Simulation summary

[r²SCAN] ZnIn₂S₄, atomically thin sheet: cell length a = 3.885 Å, vertical height h between the lowest and highest atoms = 9.491 Å
[r²SCAN] Pd3NiS4 [P42/m] (remark: doubtful: the gap is so narrow that the bands may be inverted): CBM effective mass = 0.57 m₀
[HSE06] MgPd₂Ga [P4/mmm], neutral H in an interstitial position, 32-atom cell, from the pure elements (remark: doubtful: it includes the strain energy of another functional's geometry): defect formation enthalpy ΔHf = 0.7 eV
[r²SCAN] Co₄Sb₄Te₃S [P1]: average distance from Te to its 4 nearest neighbors = 2.603 Å
[r2SCAN+D3(BJ)] Y2OBr2 [C2/m], sheet, 1 layer: ionization potential (IP) = 4.3 eV
[r²SCAN] CsKNH₅ [Cm] (remark: doubtful): direction-averaged hole mass mh (harmonic mean) = 7.279 m₀
[HSE06] AuSn₄Sb (110) surface [C2/c], 11.4 Å film (remark: doubtful: it includes the strain energy of another functional's geometry): surface energy σ = 0.3 J m⁻²
[rVV10] GaSF [Pnnm], atomically thin sheet, 3 layers: CBM depth below vacuum = 5.5 eV